DFT results

Rh(NO)⁺ + CO + 2e⁻ channel in electron ionization of gas-phase Rh(CO)(NO)
functional: CCSD(T)//ωB97X-D3(BJ)
remark: not checked against measurements; some of this molecule's thresholds have a large triples correction; spin-contaminated
thermochemical onset at 0 K: 10.03 eV

non-crystalline Ga-Zn oxide of metal composition Ga:Zn = 1:1, Zn atom (bonded to 4 O; to 5 O without the defect; 2.90 Å from the defect) at an O vacancy holding two H (charge +2; as one H on metal and a hydroxyl; the missing O was bonded to 2 Ga and 2 Zn; nearest metals Ga at 1.8 Å, Zn at 2.6 Å, Zn at 2.9 Å, Ga at 3.0 Å and Zn at 3.1 Å)
functional: r2SCAN
remark: not checked against measurements; a learned potential made the glass; without the cell's charged background, about 0.2 eV higher per unit of positive charge; with the core hole its sign may differ
initial-state Zn 1s core-level shift (CLS) from the mean Zn binding energy in the defect-free film: 0.15 eV
Zn 1s binding energy shift in the initial-state approximation, relative to the same atom without the defect: 0.20 eV

bare TiN(100) versus amorphous Si3N4 with 4.3 NH2 and 4.3 NH per nm², initial uptake of ZrCl4 with no inhibitor, precursor at 10 Pa
functional: transition-state theory on r2SCAN+rVV10 (no better than guessing on published processes)
remark: this method missed its lab check on sticking probabilities; first steps on ideal surfaces, not a film's selectivity; one patch of a glass that a learned potential made; the slab has a lower form; this approach missed its lab check on selectivity; uptake on Si3N4 may be too high; uptake on TiN(100) may be too high
base-10 logarithm of the TiN(100)-to-Si3N4 uptake rate ratio at 150 °C: 0.0
base-10 logarithm of the TiN(100)-to-Si3N4 uptake rate ratio at 250 °C: 0.0
base-10 logarithm of the TiN(100)-to-Si3N4 uptake rate ratio at 350 °C: 0.0

freestanding HfO2 membrane with (010) faces and 6 cation layers, derived from the polar oIII polymorph (Pca2_1), polar c axis, coverage of 2 HCl per 26 Å² on each face
functional: one-shot HSE06 on r2SCAN+rVV10 orbitals and geometries
remark: not checked against measurements; sensitive to the arrangement of H; the k-mesh can miss a band edge
mean IE of the two faces: 8.66 eV
mean of the top- and bottom-surface EAs: 3.29 eV
calculated energy band gap (counting any surface states): 5.37 eV

α-Al2O3 [R-3c], C at an interstitial site (C_i), charge +1, spin 1/2, about C1 symmetry, nucleus: C with 2 O at 1.37 to 1.45 Å and 1 Al at 1.86 Å, part of the defect and with the most spin
functional: r2SCAN on HSE06 geometries
remark: this charge is never the stable one; in a test radical the isotropic part was over 25% off the all-electron value
¹³C Fermi contact term a: 220 MHz
b(¹³C) (where A∥ = a + 2b): 91.2 MHz

Sc(acac)2 adsorbed on Al/Sc-terminated Al3Sc(111), acac: acetylacetonate
functional: r2SCAN+rVV10//rev-vdW-DF2
remark: the same calculation in rev-vdW-DF2 missed its lab check
formation energy relative to Sc(s), CH4(g), H2O(g) and H2(g): 5.33 eV

zinc-blende GaP [F-43m], interstitial Cr
functional: DD-RSH-CAM
d_NN(Cr–P) at q = +2: 2.38 angstrom
d_NN(Cr–P) at q = +1: 2.43 angstrom
d_NN(Cr–P) at q = 0: 2.42 angstrom

bare α-quartz SiO2(0001), closed by siloxane bridges, band of the Hf-Cl stretch of Cl bonded to Hf (one mode per cell) at the reacting site after the step HfCl4 → HfCl3* + Cl*, lateral cell size 1.4 nm²
functional: rev-vdW-DF2
remark: such values missed their lab check in r2SCAN+rVV10; the product may have lower forms
wave number (harmonic): 380 cm^-1

amorphous In-Zn oxide (In:Zn = 1:1), O atom (bonded to 1 In and 3 Zn; 2.56 Å from the defect) at interstitial H (charge -1; as H on metal; nearest metals Zn at 1.8 Å, In at 1.9 Å, Zn at 2.0 Å, Zn at 3.0 Å and In at 3.1 Å)
functional: r2SCAN
remark: not checked against measurements; a learned potential made the glass; it may ionize in a larger cell; usually not the lowest form at this charge; without the cell's charged background, about 0.2 eV higher per unit of positive charge; with the core hole its sign may differ
initial-state O 1s core-level shift (CLS) from the mean O binding energy in the defect-free film: -0.17 eV
O 1s binding energy shift in the initial-state approximation, relative to the same atom without the defect: -0.34 eV

the reaction SiF2CH3* → CH3* + SiF2* on Ru(0001)
functional: r2SCAN+rVV10//rev-vdW-DF2
remark: the same calculation in rev-vdW-DF2 missed its lab check
activation energy (E_a) relative to the adsorbed reactant state: 0.27 eV

AlMe2Cl adsorbed on bare bixbyite In2O3(111), molecular adsorbate, areal density 0.56 nm⁻²
functional: RPA@PBEsol//r2SCAN+rVV10
remark: not checked against measurements; counts from the monomer, though the vapour can be largely dimers
adsorption energy E_ads (negative = exothermic): -2.77 eV

hydroxylated (0001) slab of wurtzite ZnO (bridging OH: 5.6 nm⁻²), Ga atom (in C2H6GaO; bonded to O and C, and to 2 O of the surface) of the adsorbed product of the step O-GaEt2* + H2O → O-GaEt(OH)* + C2H6 (earlier: GaEt3 binds at O-H and loses Et as C2H6), surface coverage 0.92 nm⁻²
functional: PBEsol ΔSCF on r2SCAN+rVV10 geometries
remark: not checked against measurements; the slab has an unscreened polarization field; the product may have lower forms
core-level Ga 2p3/2 binding-energy shift (relative to Ga bonded to 3 C in gaseous GaEt3): -2.59 eV

amorphous oxide with a metal composition of In:Ga:Zn = 3:1:2, O atom (bonded to 2 In, 1 Ga and 1 Zn; 3.15 Å from the defect) at interstitial H (charge -1; as a hydroxyl; nearest metals Zn at 2.2 Å, In at 2.5 Å, In at 2.7 Å, Ga at 3.3 Å and Ga at 3.3 Å)
functional: r2SCAN
remark: not checked against measurements; a learned potential made the glass; the structure isn't a minimum in HSE06; it may ionize in a larger cell; metals trap two of the electrons, and in HSE06 such forms are almost never as stable as charge +1; includes a lasting rearrangement of the glass; without the cell's charged background, about 0.2 eV higher per unit of positive charge; with the core hole its sign may differ
initial-state O 1s core-level shift (CLS) from the mean O binding energy in the defect-free film: 0.40 eV
O 1s binding energy shift in the initial-state approximation, relative to the same atom without the defect: 0.22 eV

V_O + S near the interface of a-Al2O3 on bixbyite In2O3(001), 0.0 Å inside the bixbyite In2O3 layer, measured from interface 1
functional: HSE06
remark: one site in one model
net spin magnetic moment in charge state 0: 0.00 Bohr magnetons
S–Al bond length, the shortest bond of the S atom, in charge state 0: 2.237 angstrom
intrinsic atomic orbital charge, S atom, q = 0: -0.34 e

EtCp adsorbed on Al/Ni-terminated NiAl(110)
functional: RPBE//rev-vdW-DF2
remark: the same calculation in rev-vdW-DF2 missed its lab check
E_form using CH4 gas and H2 gas as references: 8.69 eV

Br atom elimination from IrCl2Br2 upon gas-phase electron capture to leave the IrCl2Br⁻ anion
functional: B2GP-PLYP-D3(BJ)//ωB97X-D3(BJ)
remark: not checked against measurements; a ground state's spin is unsure
thermochemical onset at 0 K: -1.43 eV

H-passivated Si(001)-(2×1), reaction Si3H8(g) + H* → SiH3* + Si2H6(g) (exchange with a surface group; the molecule's Si atom gives one of its own H atoms to the leaving group, and takes the surface's) at a surface Si atom, 2.36 nm² slab cell
functional: transition-state theory on r2SCAN+rVV10
remark: not checked against measurements
log₁₀ of the first-order rate constant for reaction from the adsorbed state, in s⁻¹, at 800 °C: 4.0
log₁₀ of the first-order rate constant for reaction from the adsorbed state, in s⁻¹, at 1000 °C: 5.4

gaseous Zr(GeH3)Cl3, name: trichloro(germyl)zirconium
functional: PBE0-D3(BJ)//ωB97X-D3(BJ)
remark: not checked against measurements
IE_v: 9.45 eV
IP_ad: 8.73 eV
vertical EA: 1.40 eV
adiabatic EA: 1.83 eV
anion VDE: 2.24 eV

non-crystalline Ga-Zn oxide of metal composition Ga:Zn = 1:5, Zn atom (with a share of the trapped electrons; neighbours O at 1.89, 2.00 and 2.20 Å; nearest metal Ga at 2.35 Å; 4.73 Å from the defect) at interstitial H (charge -1; as a hydroxyl; nearest metals Zn at 2.4 Å, Zn at 2.4 Å, Zn at 2.4 Å, Ga at 2.9 Å and Zn at 2.9 Å)
functional: r2SCAN
remark: not checked against measurements; a learned potential made the glass; metals trap two of the electrons, and in HSE06 such forms are almost never as stable as charge +1; without the cell's charged background, about 0.2 eV higher per unit of positive charge; with the core hole its sign may differ
initial-state Zn 1s core-level shift (CLS) from the mean Zn binding energy in the defect-free film: 0.09 eV
Zn 1s binding energy shift in the initial-state approximation, relative to the same atom without the defect: -0.12 eV

amorphous oxide with a metal composition of In:Ga:Zn = 3:1:1, O atom (bonded to 3 In and 1 Zn; 2.90 Å from the defect) at an O vacancy (charge 0; the missing O was bonded to 2 In and 2 Zn; nearest metals In at 1.8 Å, Zn at 2.0 Å, Zn at 2.1 Å, In at 2.4 Å and Zn at 3.2 Å)
functional: HSE06 on r2SCAN geometries
remark: such values missed their lab check; a learned potential made the glass
oxygen-17 quadrupolar coupling C_Q: 2.14 MHz

the gas-phase dissociative electron attachment e⁻ + PtO(OH) → PtO⁻ + OH
functional: B2GP-PLYP-D3(BJ)//ωB97X-D3(BJ)
remark: not checked against measurements; spin-contaminated
thermochemical onset at 0 K: 1.13 eV

C6H6(ad) → cyclo-CCHCHCHCHCH(ad) + H(ad) on molybdenum (110)
functional: harmonic transition-state theory on rev-vdW-DF2
remark: this method missed its lab check on barriers
log₁₀ of the forward rate constant k_f (s⁻¹) at 200 °C: 5.6
log₁₀ of the forward rate constant k_f (s⁻¹) at 300 °C: 6.9
log₁₀ of the forward rate constant k_f (s⁻¹) at 400 °C: 7.9
base-10 logarithm of the per-site reverse rate constant in s⁻¹ at 300 °C and unit coverages: 7.3
log10 of the reactive sticking probability at 300 °C: 0.0

zinc-blende AlAs [F-43m], C at an interstitial site (C_i)
functional: DD-RSH-CAM
d_NN(C–As) at q = +2: 1.76 angstrom
d_NN(C–As) at q = +1: 1.80 angstrom
d_NN(C–As) at q = 0: 1.85 angstrom
d_NN(C–Al) at q = -1: 1.95 angstrom
d_NN(C–Al) at q = -2: 1.91 angstrom

melt-quenched amorphous InGaZnO4 (quench rate 270 K/ps), O atom (bonded to 2 In and 2 Ga at 1.82 to 2.62 Å), quenched structure 2, no defects
functional: r2SCAN
remark: such values missed their lab check; a learned potential made the glass
oxygen-17 quadrupolar coupling C_Q: 4.40 MHz
η (EFG): 0.27